First-principles data

Compound & Symmetry & Case & Method & Remark & Result \\
\hline
aqueous cleavage of the Si-H bond of Si-H at a corner of a ten-atom cage cut from silicon and capped with H, as on a (111) face (a cluster model of silicon) by water (helped by H3PO4) & - & associative attack at 1 molar etchant, with 3 more water molecules included explicitly & ωB97M-V/SMD//B3LYP-D4 & this method missed its lab check; the change with temperature is unreliable & Gibbs energy barrier at 80 °C (largest rise from the reactants or any minimum reached first) 173.7 kJ/mol; log10 of the Eyring rate per bond in s⁻¹ (80 °C, 1 mol/L of etchant) -12.8; Gibbs energy barrier at 160 °C (largest rise from the reactants or any minimum reached first) 191.2 kJ/mol; log10 of the Eyring rate per bond in s⁻¹ (160 °C, 1 mol/L of etchant) -10.1 \\
OH-terminated α-cristobalite SiO$_{2}$(101) bearing 4.9 single Si–OH groups per square nanometer & - & C atom (in C4H12N2P; bonded to 3 H and N; one of 4 alike) of the adsorbed product of the step O-H* + P(NMe2)3 → O-P(NMe2)2* + HNMe2, adsorbate coverage of 0.61 per nm² & HSE06 ΔSCF on r²SCAN+rVV10 geometries & not checked against measurements; the product may have lower forms & core-level C 1s binding-energy shift (relative to C bonded to 3 H and N in gaseous P(NMe2)3) 0.55 eV \\
polar orthorhombic ZrO$_{2}$ (space group 29) with cation-site La at 6.25% and compensating O vacancies on 1.56% of the O sublattice & - & (001) layer, +2% biaxial strain, one quasi-random Zr$_{30}$La$_{2}$O$_{63}$ structure, lowest polarization-inversion path found with no constraint on the path, 32 formula units & r²SCAN+rVV10 & not checked against measurements & switching barrier 33.5 meV per formula unit \\
bixbyite In$_{2}$O$_{3}$ & Ia$\bar{3}$, cubic & pair made of N at the O position and Ti at the In position, charge 0, on the In site with 6 O at 2.13 to 2.23 Å, atom: Ti with 1 N at 1.86 Å and 5 O at 2.00 to 2.32 Å, part of the defect & r2SCAN & - & Bader charge of Ti (ground state) 2.22 e \\
bare monoclinic-phase HfO$_{2}$ ($\bar{1}$11) substrate & - & Cl atom (bonded to 2 Hf of the surface) of reacted PCl3 (split into Cl2P (on Hf and O) and Cl (on Hf)), adsorbate coverage of 0.76 per nm² & r²SCAN+rVV10 & other products may be lower & shortest bond length Cl-Hf (to the surface) 2.62 Å; longest bond length Cl-Hf (to the surface) 2.94 Å; height above the adsorbate-free surface's top heavy atom 0.9 Å \\
4H-SiC & P6$_{3}$mc, hexagonal & Er at the Si position, 4H polytype, quasi-cubic Si site, q = +1, spin moment 2 μ$_{B}$ & PBEsol & rough, as its electronic state depends on the k-points & distance from Er to C (the 3 nearest C) 2.20 Å; distance from Er to C (the 4th nearest C) 2.24 Å \\
diamond cubic Si & - & pair made of Ga at a substitutional site and a Si vacancy, lowest-energy structure taken separately for each charge & r2SCAN & the spin is unsure & lowest principal value of the elastic dipole (positive if it expands the crystal) (charge -1, Fermi level at the valence band top) -8.8 eV; middle principal value of the elastic dipole (positive if it expands the crystal) (charge -1, Fermi level at the valence band top) -2.8 eV; highest principal value of the elastic dipole (positive if it expands the crystal) (charge -1, Fermi level at the valence band top) -2.8 eV \\
In-Ga-O in the amorphous phase (In:Ga at. ratio 3:1) & - & O atom (bonded to 3 In and 1 Ga; 2.36 Å from the defect) at interstitial H (charge -1; as H on metal; nearest metals In at 1.8 Å, In at 1.9 Å, Ga at 2.8 Å, In at 3.1 Å and In at 3.4 Å) & LAK on r²SCAN geometries & such values missed their lab check; a learned potential made the glass; usually not the lowest form at this charge & quadrupole coupling C_Q of ¹⁷O 2.94 MHz \\
decomposition CH$_{2}$NH$_{2}$* → CH$_{2}$* + NH$_{2}$* on CuAl(001) in its η2 phase (Al/Cu-terminated, axes b < c < a) & - & - & harmonic transition-state theory on RPBE//rev-vdW-DF2 & - & log10 of the forward rate constant in s⁻¹ (200 °C) -0.3; log10 of the forward rate constant in s⁻¹ (300 °C) 2.4; log10 of the forward rate constant in s⁻¹ (400 °C) 4.4; log10 of the backward rate constant in s⁻¹ (300 °C, per site at unit coverages) -2.3 \\
GaN & P63mc & Cr on Ga's site at the threading edge (a-type) dislocation, Burgers vector 1/3⟨11-20⟩, line along [0001], glide plane (1-100), core structure: 8 ring, one defect per 10.4 Å of line & r2SCAN & this method missed its lab check in Si; the clean core has a lower form, which was corrected for & binding energy to the dislocation (positive if they attract, Fermi level at mid-gap, charge 0 at the core and +1 in the bulk) 0.81 eV; binding energy to the dislocation (positive if they attract, charge +1) 0.87 eV; binding energy to the dislocation (positive if they attract, charge 0) 1.44 eV \\
zinc-blende GaP & - & pair made of N at the P position and Si at the Ga position, charge 0, spin 1/2, about Cs symmetry, nucleus: Ga with 4 P at 2.35 to 2.42 Å, 4.08 Å from the atom with the most spin & r²SCAN on HSE06 geometries & probably depends on the cell's size; rough, as it's sensitive to the k-mesh; the isotropic part lacks core polarization; in a test radical the isotropic part was over 25% off the all-electron value & isotropic ⁶⁹Ga hyperfine coupling a 76.3 MHz; axial ⁶⁹Ga hyperfine coupling b (A∥ = a + 2b) 2.72 MHz \\
NH$_{2}$ on AlN(0001) carrying F at a 3:4 ratio to the top Al atoms & - & molecularly adsorbed at 1.00 per nm² & HSE06-D3//r²SCAN+rVV10 & not checked against measurements; the slab has an unscreened polarization field; a bond of the surface opens & adsorption energy (negative if bound) -2.31 eV \\
transition structure for formation of WHCl$_{5}$ and GeH$_{3}$Cl via gas-phase ligand exchange of WCl$_{6}$ with GeH$_{4}$ & - & S = 0 pathway & ωB97X-D3(BJ) & - & magnitude of the imaginary frequency 127 cm-1; W-Ge distance (additional bond between the two reactants) 3.24 Å; W-Ge Mayer bond order (additional bond between the two reactants) 0.17; total Hirshfeld charge on the first reactant's atoms -0.19 e \\
hydrogen interstitial defect in amorphous In-Al-Zn oxide of metal composition In:Al:Zn = 3:1:2 & - & number of atoms: 154, sample index: 5 & HISS + transition-state theory with r²SCAN prefactors & a learned potential made the glass; the activation energy is too high, to judge by measurements on In-Ga-Zn oxides & activation energy of the defect's diffusivity (charge +1, 100 to 400 °C) 1.23 eV; log10 of the diffusivity's Arrhenius prefactor in cm²/s (charge +1, 100 to 400 °C) -1.4 \\
cubic Mo$_{3}$Si & Pm$\bar{3}$n, cubic & diffusion of interstitial Cl & r²SCAN+rVV10 + harmonic transition-state theory on rescaled r²SCAN geometries and vibrations & not checked against measurements; one hop wasn't confirmed by a DFT saddle, so a barrier may be higher; most of the impurity would be trapped at vacancies, so a measured diffusivity would be lower & log10 of the diffusivity in m²/s (100 °C) -10.6; log10 of the diffusivity in m²/s (400 °C) -9.0; log10 of the diffusivity in m²/s (800 °C) -8.3; activation energy of diffusion (Arrhenius slope at 400 °C) 0.25 eV; log10 of the diffusion prefactor D0 in m²/s (400 °C) -7.1 \\
β-Ga$_{2}$O$_{3}$ & C2/m, monoclinic & pair made of Ca at the Ga position and an O vacancy defect, lowest-energy structure taken separately for each charge & r2SCAN & not checked against measurements & relaxation volume (charge -1, Fermi level at the valence band top) 6.4 Å³; relaxation volume (charge -1, Fermi level at the conduction band bottom) -0.8 Å³; slope of the formation energy with tensile biaxial strain in the (001) plane (charge -1, Fermi level at the valence band top) -66 meV/%; slope of the formation energy with tensile strain under uniaxial stress along [100] (charge -1, Fermi level at the valence band top) -48 meV/% \\
MoF6 adsorbed on hydroxylated wurtzite ZnO(10-10), with 3.0 terminal OH, 3.0 bridging OH and 3.0 H2O per nm² & - & coverage 0.75 per nm², intact & r²SCAN+rVV10 & not checked against measurements; at best metastable, as a reacted form is lower in r2SCAN+rVV10; a bond of the surface opens & adsorption energy (negative if bound) -1.83 eV \\
bare β-Si3N4(10-10) & - & Cl atom (bonded to Si; one of 3 alike) of intact adsorbed SiCl4, coverage 0.76 per nm² & r²SCAN+rVV10 & at best metastable, as a reacted form is lower & bond length Cl-Si 2.00 Å; height above the adsorbate-free surface's top heavy atom 3.0 Å \\
substitutional Ti on the Co site at the coincidence-site interface of Si-terminated CoSi$_{2}$(111) and Si-terminated 3C-SiC(111) & - & most open Co site substituted (one solute per 1.10 nm²), 9:13 commensurate cells, misorientation 13.9°, SiC strains 1.5% and 1.5% & r2SCAN & not checked against measurements; an idealized interface, with no sites tried inside the SiC; may depend strongly on the coverage & segregation energy from its most stable form, off the lattice sites beside an empty Co site, in bulk CoSi2 (negative if bound) 0.21 eV \\
chd adsorbed on Ir(111) precovered with 2.5 Me-amd per nm² & - & 1.61 nm² cell, Me-amd: N,N'-dimethylacetamidinate, chd: 1,3-cyclohexadiene & RPBE//rev-vdW-DF2 & the same calculation in rev-vdW-DF2 missed its lab check on clean surfaces & adsorption energy (negative if bound) 0.97 eV \\
V_Ga near the interface of an Al$_{2}$O$_{3}$ layer on the As-terminated In$_{0.5}$Ga$_{0.5}$As(001) surface & - & distance from interface 1 5.4 Å, within In$_{0.5}$Ga$_{0.5}$As, upper (001) face ending in As and adjoining Al$_{2}$O$_{3}$ & r2SCAN & one site in one model; one charge is only metastable; the same calculation in HSE06 missed its lab check & transition level above valence band of In0.5Ga0.5As (-1/-2) 0.27 eV; transition level above valence band of In0.5Ga0.5As (-2/-3) 0.35 eV \\
zinc-blende InP & F-43m & N on P's site next to O on P's site, charge 0, spin 1/2, about Cs symmetry, nucleus: P with 4 In at 2.55 to 2.63 Å, 2.63 Å from the atom with the most spin, mean of 2 alike & HSE06 & the isotropic part lacks core polarization & isotropic ³¹P hyperfine coupling a 175 MHz; axial ³¹P hyperfine coupling b (A∥ = a + 2b) 21.0 MHz \\
a-In–Ga–Zn–O with cation ratio In:Ga:Zn = 1:4:1 & - & In atom (neighbours O at 2.03, 2.06, 2.08, 2.11 and 2.36 Å; nearest metal Ga at 3.05 Å), quenched structure 3, no defects & LAK ΔSCF on r²SCAN geometries & not checked against measurements; a learned potential made the glass & core-level In 3d binding-energy shift (relative to its element's mean in the defect-free film) -0.45 eV \\
polar orthorhombic (Pca21) HfO2 with Sc on 12.5% of the cation sites and compensating vacancies on 3.12% of the O sites & - & (001) film at +2% biaxial strain, one quasi-random Hf28Sc4O62 cell, uniform polarization reversal with the polar and spacer layers swapping roles & r²SCAN+rVV10 & not checked against measurements & energy of the reversed state relative to the start, with the dopants left in place 26.2 meV per formula unit; spontaneous polarization (half the charge switched along c) 44.6 μC/cm² \\
rock-salt-structured SrO with Sr-site Ba substitution (8 in 16 f.u.) & - & one SQS supercell relaxed to zero stress, P1 symmetry, a$_{pc}$ ≤ b$_{pc}$ ≤ c$_{pc}$, monodomain, fixed-strain response at T = 0 K & PBEsol & not checked against measurements & permittivity between fields of ±1 MV/cm (along a) 62.9; polarization induced by 1 MV/cm (along a, in the stiffer sense) 5.26 μC/cm²; energy density stored at 1 MV/cm (along a, in the stiffer sense) 2.36 J/cm³; polarization induced by 1 MV/cm (along a, in the softer sense) 5.70 μC/cm²; energy density stored at 1 MV/cm (along a, in the softer sense) 2.63 J/cm³ \\
CH$_{2}$CHCH$_{2}$-precovered Ru(0001) (2.9 CH$_{2}$CHCH$_{2}$ per nm²) with adsorbed NH$_{3}$ & - & in-plane cell area 1.02 nm² & rev-vdW-DF2 & - & shortest bond from adsorbate N to surface Ru 2.21 Å; N-H bond length within the adsorbate 1.02 Å \\
amorphous InGaZnO4 of low density (5.53 g/cm³) & - & O atom (neighbours Ga at 1.83 Å (which has 4 O), Ga at 1.86 Å (4 O), In at 2.25 Å (6 O)), defect-free, quenched sample 5, 1 eV broadening, energy scale calibrated to ZnO's measured peak & r²SCAN with half a core hole & such values missed their lab check; a learned potential made the glass & onset of the O K-edge absorption (where the cross-section reaches 0.25 Mb) 532.54 eV; centroid of the O K-edge absorption (over 528 to 548 eV) 539.11 eV; peak energy of the O K-edge absorption (1st of 4 peaks) 535.6 eV; peak energy of the O K-edge absorption (2nd of 4 peaks) 539.0 eV; peak energy of the O K-edge absorption (3rd of 4 peaks) 541.6 eV; peak energy of the O K-edge absorption (4th of 4 peaks) 544.2 eV \\
bare Cu2O(111) & - & reacted AlMe2Cl (split into CH3AlCl (on Cu and O) and CH3O (with O from the slab, with no bond to the surface)), coverage 0.81 per nm² & r²SCAN on r²SCAN+rVV10 geometries & another termination may be more stable; the surface is metastable, as it has a lower form; other products may be lower & shift of the vacuum level by the adsorbate (relative to the adsorbate-free surface) -0.54 eV \\
the aqueous cleavage of the Si-N bond of SiF3-N(CH3)SiH3 (a cluster model of SiCN) by HF & - & 3 further explicit waters, etchant at 1 mol/L, associative path & PBE0-D3(BJ)/SMD//B3LYP-D4 & this method missed its lab check; ωB97M-V's Si-N barriers are far below those from measured etch rates & Gibbs energy barrier at 25 °C (largest rise from the reactants or any minimum reached first) 41.1 kJ/mol; log10 of the Eyring rate per bond in s⁻¹ (25 °C, 1 mol/L of etchant) 5.6 \\
gas-phase ligand exchange Ni(EtCp)2 + Al(CH3)3 → Ni(EtCp)(CH3) + Al(EtCp)(CH3)2 & - & - & ωB97M-V//ωB97X-D3(BJ) & - & Eckart tunneling factor at the highest transition state (100 °C) 1; Eckart tunneling factor at the highest transition state (200 °C) 1; Eckart tunneling factor at the highest transition state (300 °C) 1; Eckart tunneling factor at the highest transition state (400 °C) 1 \\
tantalum diffusion along the Σ11 (113)[1$\bar{1}$0] symmetric tilt grain boundary in face-centered cubic rhodium & - & - & RPBE & the same calculation in r2SCAN missed its lab check & activation energy including any defect formation (along [1-10]) 2.16 eV; activation energy including any defect formation (along [33-2]) 3.11 eV; activation energy in the easiest direction minus the bulk's -1.29 eV; activation energy in the easiest direction minus the bulk's, plus the segregation energy -1.31 eV \\
bare rutile TiO2(110) & - & reaction N2H4 → NHNH2* + H* (dissociative adsorption), 1.15 nm² cell & transition-state theory on RPBE//r²SCAN+rVV10 & r2SCAN+rVV10 missed its lab check on barriers; sensitive to the slab's thickness & log10 of the rate constant of crossing the barrier in s⁻¹ (from the adsorbed state, 100 °C) 4.8; log10 of the rate constant of crossing the barrier in s⁻¹ (from the adsorbed state, 200 °C) 6.4; log10 of the rate constant of crossing the barrier in s⁻¹ (from the adsorbed state, 300 °C) 7.5; log10 of the rate constant of crossing the barrier in s⁻¹ (from the adsorbed state, 400 °C) 8.2 \\